With PBEsol+DMFT, we obtain for MnRhPtZn (F-43m) a largest lasting moment of a d shell in the paramagnet of 3.891 μB and a largest instantaneous moment of a d shell of 4.001 μB. Calculations on In2Al4P3As3 (P3m1) with DFT-LDA yield a volume of 22.8 Å³/atom. With DFT-LDA, we obtain for Cr2Pt3 (I4/mmm) (remark: doubtful) a net magnetic moment of 0.00 μB/atom. With r2SCAN meta-GGA, we obtain for Ba4OSe3 (R-3m) a lowest optical phonon at the zone centre (negative if imaginary) of -28.28 cm⁻¹, a mean electronic relative permittivity of 4.757, a long-wavelength refractive index (mean over directions) of 2.181 and a birefringence (extraordinary less ordinary index) of 0.018. Calculations on Ba2IrZnO6 (Fm-3m) (-2% biaxial strain in the (001) plane) with PET-OMat-S (machine-learned potential) (remark: not the ground state) yield a lowest optical phonon at the zone centre (negative if imaginary) of 60.75 cm⁻¹. Calculations on LuCoF6 (R-3) with HSE06 hybrid DFT yield a net magnetic moment of 0.50 μB/atom. Calculations on SiSn (Pmma) ((001)-plane biaxial strain: +2.4%) with PET-OMAD-S (machine-learned potential) yield an energy relative to the unstrained cell of 6.839 meV/atom and a mean in-plane stress, positive in tension of 1.696 GPa. Calculations on Ag3AuTeSe (R3) ((0001)-plane biaxial strain: -1.6%) with DFT (PBEsol) (remark: without LO-TO splitting) yield a highest zone-center phonon frequency of 188 cm-1. With DFT-LDA, we obtain for Mg2C3 (C2/m) (uniaxial [001] strain of +2.4%) (remark: without LO-TO splitting) a highest zone-center phonon frequency of 1750 cm-1. With HSE06 hybrid DFT, we obtain for SnSiO4 (I-4) (at 2.5 GPa) a computed smallest direct gap of 5.617 eV. Calculations on Cs3YNb2O8 (P-3m1) with SevenNet-l3i5 (machine-learned potential) yield a highest zone-centre vibration of the computed cell of 860.1 cm⁻¹. With evGW0@r2SCAN, we obtain for SrZrSeO6 (P312) a computed smallest direct gap of 4.642 eV. Calculations on BaMg3O4 (Pm-3m) with HSE06 hybrid DFT (remark: doubtful) yield a hole mass (harmonic mean over directions) of 0.632 m_e. With HSE06 hybrid DFT, we obtain for Nb5Mo (Cmmm) (-1.2% uniaxial strain along [010]) a volume of 17.3 Å³/atom. Calculations on Sn3HfO8 (Immm) (on the lattice of Sn3GeO8) with r2SCAN meta-GGA yield a computed smallest direct gap of 3.272 eV. Calculations on hexagonal CdTe ((11-20)-plane biaxial strain: +2%) with SevenNet-l3i5 (machine-learned potential) yield an energy relative to the unstrained cell of 4.607 meV/atom and a mean in-plane stress, positive in tension of 1.013 GPa. With DFT (PBEsol), we obtain for ScHf4 (I4/m) a density of states within about 0.4 eV of the Fermi level of 1.394 states/eV per atom, a shear modulus (Hill average) of 43.33 GPa, a Young's modulus (Hill average) of 112.9 GPa, an elastic constant C11 of 144.4 GPa, an elastic constant C12 of 64.72 GPa and an elastic constant C13 of 77.85 GPa. With MACE-MPA-0 (machine-learned potential), we obtain for Sr8SbAs3 (Amm2) a formation energy of -0.83 eV/atom. With r2SCAN meta-GGA, we obtain for GaAl3N4 (R-3m) ((0001)-plane biaxial strain: -1%) an energy relative to the unstrained cell of 4.162 meV/atom and a mean in-plane stress, positive in tension of -7.655 GPa. Calculations on Au3Zn2 (C2/m) with HSE06 hybrid DFT yield a volume of 16.2 Å³/atom. Calculations on Y3PdMg2 (P4/mmm) with DFT (PBEsol) (remark: without LO-TO splitting) yield a highest zone-center phonon frequency of 233 cm-1. Calculations on AuAsSe (Cm) with HSE06+D3(BJ) (remark: without LO-TO splitting) yield a highest zone-center phonon frequency of 221 cm-1. With rev-vdW-DF2, we obtain for HfIrCu2 (P4/mmm) a formation energy of -0.34 eV/atom. Calculations on NiAuCd2 (R3m) with DFT (PBEsol) yield a volume of 16.8 Å³/atom.